Simulation summary

Compound & Symmetry & Case & Functional & Remark & ΔE_sub [eV] \\
\hline
rhombohedral Si6C & R3m, #160 & substitutional Al on the C site (site 1 of 2), 1 in 8 & HSE06 & doubtful: it includes the strain energy of another functional's geometry & -0.73 \\
A15 SnV3 & Pm-3n, #223 & substitutional Re on the vanadium site, 1 in 24 & PET-MAD-S 1.6 (machine-learned potential) & - & -0.07 \\
tetragonal Zn2CdSe3 & I-4m2, #119 & substitutional Al on the Cd site, 1 in 5 & r2SCAN+D3(BJ)-ATM & - & 0.88 \\
monoclinic NbInO4 & C2/m, #12 & substitutional Pb on the In site, 1 in 6 & PBEsol & - & 2.47 \\
hexagonal Ag7Au4 & P-6m2, #187 & substitutional Pt on the Au site (11-fold site), 1 in 16 & optB86b-vdW & doubtful: it includes the strain energy of another functional's geometry & 0.11 \\
trigonal Cr2MnSrO8 & P-3, #147 & substitutional W on the Cr site, 1 in 6 & r2SCAN+rVV10 & not the ground state & -1.53 \\
kesterite-type ZnCu2GeTe4 & - & substitutional Ag on the Zn site, 1 in 5 & PBEsol & - & 0.73 \\
monoclinic AgCsTeS3 & P21/c, #14 & substitutional P on the S site (site 3 of 3), 1 in 12 & PBEsol+D3(BJ) & doubtful: it includes the strain energy of another functional's geometry & 2.11 \\
hexagonal ZnTe & P6422, #181 & substitutional W on the Zn site, 1 in 12 & r2SCAN+D3(BJ)-ATM & - & 4.07 \\
MoPt2Cu & P4/mmm & Nb substituting for Mo, 1 in 8 & rVV10 & doubtful: it includes the strain energy of another functional's geometry & -0.90 \\
Sc5ZrRu6 & C2/m & Ta substituting for Sc (site 3 of 3), 1 in 10 & SOGGA & doubtful: it includes the strain energy of another functional's geometry & -0.80 \\
tetragonal Pd7MgAs2Te2 & I4/mmm, #139 & substitutional P on the As site, 1 in 4 & r²SCAN & - & -0.29 \\